r2SCAN meta-GGA run on La2HfRh4Ge3 [P-4m2] finished: volume = 19.2 Å³ per atom
r2SCAN meta-GGA run on NbV₂Al [#123] finished: volume = 15.7 Å³ per atom
r2SCAN meta-GGA run on V₂Mn₁₂P₇ [#174] finished: volume = 12.5 Å³ per atom
r2SCAN meta-GGA run on V₄Cr₃ [#166] finished: volume = 12.6 Å³ per atom
r2SCAN meta-GGA run on Y₂CoNi₃ [#166] finished: volume = 15.2 Å³ per atom
r2SCAN meta-GGA run on RuZn [#129] finished: volume = 13.5 Å³ per atom
r²SCAN+U run on Pb₂UF₈ [#139] finished: volume = 18.1 Å³ per atom
r2SCAN meta-GGA run on SrAg₉Zn₃ [#12] finished: volume = 18.2 Å³ per atom
r2SCAN meta-GGA run on YPd₅Ag₂ [#139] finished: volume = 16.6 Å³ per atom
r2SCAN meta-GGA run on Ti2Be17 [R-3m] finished: volume = 8.8 Å³ per atom
r2SCAN meta-GGA run on MoFeRh₂ [#139] finished: volume = 13.8 Å³ per atom
r2SCAN meta-GGA run on PdCuGa [P3m1] finished: volume = 13.6 Å³ per atom
r²SCAN+rVV10 run on C₁₀H₁₈O₆ [#14] finished: volume = 7.3 Å³ per atom
r2SCAN meta-GGA run on Sr2PtCu3Ge4 [P-4m2] finished: volume = 18.8 Å³ per atom
r2SCAN meta-GGA run on Hf₈RhPd₃ [#123] finished: volume = 19.1 Å³ per atom
r²SCAN+rVV10 run on Cs3KH4 [Cmmm] finished: volume = 28.9 Å³ per atom
r²SCAN+rVV10 run on K₂CaMgBi₂ [#115] finished: volume = 36.2 Å³ per atom
r2SCAN meta-GGA run on W₂FeB₂ [#71] finished: volume = 10.3 Å³ per atom
r²SCAN+rVV10 run on C₁₁H₁₂O₂S₂ [#4] finished: volume = 9.8 Å³ per atom
r2SCAN meta-GGA run on Ti5Nb2Mo2 [C2/m] finished: volume = 16.8 Å³ per atom
r2SCAN meta-GGA run on Ga₃O₃N [#6] finished: volume = 12.8 Å³ per atom
r2SCAN meta-GGA run on olivine Fe₂GeS₄ finished: volume = 18.7 Å³ per atom
r2SCAN meta-GGA run on Sr2Au2Al [Fdd2] finished: volume = 26.8 Å³ per atom
r2SCAN meta-GGA run on Ba2AgGa4Al3 [P-4m2] finished: volume = 22.9 Å³ per atom
r²SCAN+rVV10 run on Ag₂RuBr₄F₂ [#12] finished: volume = 21.6 Å³ per atom
r²SCAN+rVV10 run on TaVS₄ [#10] finished: volume = 19.6 Å³ per atom
r2SCAN meta-GGA run on LiMnHfS₄ [#74] finished: volume = 20.1 Å³ per atom
r2SCAN meta-GGA run on V8Ir [I4/mmm] finished: volume = 13.2 Å³ per atom
r2SCAN meta-GGA run on NiCuAuZn [#216] finished: volume = 13.2 Å³ per atom
r2SCAN meta-GGA run on YZn₃Al [#107] finished: volume = 18.1 Å³ per atom
r2SCAN meta-GGA run on RbPu₂O₇ [#74] finished: volume = 17.0 Å³ per atom
r2SCAN meta-GGA run on MgHfPdAg [#216] finished: volume = 17.8 Å³ per atom